Computed values

ωB97X-D3(BJ) run on gaseous SiHClBr2⁺, doublet, cation of: dibromochlorosilane finished: Si–H distance = 1.460 Å, Si–Cl distance = 1.970 Å, center–ligand internuclear distance R(Si–Br) = 2.239 Å, ∠Br–Si–Br = 80 °, θ_Br-Si-Cl = 114 °, θ_Br-Si-H = 113 °
B3LYP-D4/C-PCM run on first transition state in the aqueous cleavage of the Si-H bond of Si(OSiH3)2(SiH3)-H (a cluster model of silicon's native oxide) by OH⁻, 3 further explicit waters, etchant at 1 mol/L, associative path; at this point: Si-O forms and H transfer finished: Si-H bond distance (bond to the leaving group) = 1.473 Å, imaginary frequency magnitude = 664 cm^-1, silicon–oxygen separation along the forming bond = 2.628 Å, forming bond–leaving group bond angle = 72 °